Task: estimate the PBEsol on r2SCAN geometries result for gold diffusion by exchange with a vacancy in TaC in Fm-3m (C sublattice, paired with V_C, rich limits at the elemental references or the onset of spontaneous vacancy formation, other compounds not considered) (remark: the same calculation in r2SCAN missed its lab check; diffusion in real samples may be far faster).
Answer: activation energy for diffusion including vacancy formation in the tantalum-rich limit 3.40 eV and activation energy for diffusion including vacancy formation in the carbon-rich limit 3.83 eV

Task: estimate the LDA result for AlN in the flat-layer P6_3/mmc-type hexagonal structure (planarity imposed), with Mg on 25% and Ta on 12.5% of cation sites (on a wurtzite-phase (0001) template at -1% epitaxial strain, single quasirandom Al<sub>30</sub>Mg<sub>12</sub>Ta<sub>6</sub>N<sub>48</sub> supercell) (remark: not checked against measurements).
Answer: a-axis lattice constant 3.169 Å and lattice constant c 4.458 Å

Task: estimate the a mean-field microkinetic model on optB88-vdW//rev-vdW-DF2 (worse than guessing on published processes) result for thermal ALD of Mo on Mo(110) from Mo(PhEt)2, then N2O (doses: 10 Pa for 2 s then 100 Pa for 10 s, with 5 s purges, PhEt: ethylbenzene) (remark: this model missed its lab check; the model has no sink for the precursor's carbon, so any that stays limits growth; saturation is unsure, as dense layers rebuild the surface; self-limited growth).
Answer: net growth per cycle of molybdenum at a deposition temperature of 400 °C 1.2 atoms/nm²

Q: What does RPBE on r2SCAN geometries give for interstitial Ag in CoSi2 in Fm-3m (remark: not checked against measurements; it pushes an atom of Co off its site)?
A: The Ag defect formation energy (reference: elemental bulk Ag) is 2.30 eV.

Q: What does rev-vdW-DF2 give for atomic H adsorbed on Rh(111) precovered with 6.0 Cl per nm² (1.01 nm² cell)?
A: The nearest-neighbour H_ads–Rh_surf distance is 1.79 Å.

Q: What does RPBE//r2SCAN+rVV10 give for the reaction Al* + 3 F* + 2 SiBr4(g) → Al vacancy + AlFBr2(g) + 2 SiFBr3(g) at a top Al atom (originally bonded to 3 O and 3 F) on fluorine-passivated α-Al<sub>2</sub>O<sub>3</sub>(0001) with 15.3 fluorine atoms per nm² (1.37 nm² surface cell) (remark: r2SCAN+rVV10 missed its lab check on which materials etch)?
A: The ΔE<sub>overall</sub> per atom removed is 1.92 eV.

Task: estimate the r2SCAN-D4/SMD//B3LYP-D4 result for the conversion of CH<sub>3</sub>C(O)OOH and SiHF(GeH<sub>3</sub>)<sub>2</sub> to CH<sub>3</sub>COOH and SiF(OH)(GeH<sub>3</sub>)<sub>2</sub> in an aqueous medium (undissociated species, c = 1 mol/L, pure H2O as implicit solvent only) (remark: checked against only a few measurements).
Answer: ΔG of reaction (25 °C) -424.7 kJ mol⁻¹

Q: What does harmonic transition-state theory on r2SCAN+rVV10//rev-vdW-DF2 give for RhHCl2* → RhCl2* + H* on Al/Rh-terminated RhAl(110) (remark: the same calculation in rev-vdW-DF2 missed its lab check on barriers)?
A: The log10 of the rate constant of the forward reaction in s⁻¹ at 200 °C is 10.7, the log10 of the rate constant of the forward reaction in s⁻¹ at 300 °C is 11.1, the log10 of the rate constant of the forward reaction in s⁻¹ at 400 °C is 11.4 and the log10 of the reverse rate constant in s⁻¹ at 300 °C, per site at unit coverages is 8.4.

Q: What does HSE06 on r2SCAN geometries (VASP) give for Ti_In at the ISF on the (111) plane in InSb in F-43m (charge state +1, relative to its bulk site on the lower-energy side of the polar fault) (remark: not checked against measurements; uncertain by about 0.005 eV from the potential step across the fault)?
A: The E<sub>seg</sub> (hexagonal stacking, 0.5 Å from the fault midplane toward the cation face) is -0.068 eV and the relative energy of the site in a hexagonally stacked layer 3.3 Å from the fault centre towards the anion-terminated face is -0.053 eV.

Q: What does HSE06 (relaxed in HSE06) give for H_i in a-Ga-Zn-O (Ga:Zn = 1:5) (150-atom supercell, sample 6, E<sub>F</sub> at the CBM, referenced to ½H<sub>2</sub>) (remark: a learned potential made the glass; not checked against measurements; includes a lasting rearrangement of the glass)?
A: The energy of formation at the most favourable site as a hydroxyl group with two neighbouring trapped electrons (charge -1) is 0.44 eV.

Q: What does B3LYP-D4/C-PCM give for TS1 for Si–N bond cleavage in Si(NH<sub>2</sub>)<sub>2</sub>(OH)–NHSiH<sub>3</sub> (silicon nitride cluster model) by NH<sub>2</sub>O⁻ in water (3 further explicit waters, etchant at 1 mol/L, associative path; at this point: Si-O forms)?
A: The Si–N_LG distance (LG: leaving group) is 1.731 Å, the magnitude of the imaginary vibrational frequency is 134 cm-1, the d(Si–O) of the forming bond is 2.394 Å and the bond angle between the attacking and departing groups is 79 degrees.

Task: estimate the ωB97M-V/SMD//B3LYP-D4 with no outer waters result for [PtCl5(OH)]²⁻ in aqueous solution (octahedral, S = 0).
Answer: HOMO eigenvalue -9.498 eV, LUMO energy (may be a diffuse state) -0.885 eV, ΔG<sub>solv</sub> (implicit solvent) -710.5 kJ mol⁻¹ and dipole moment relative to the centre of mass 1.89 D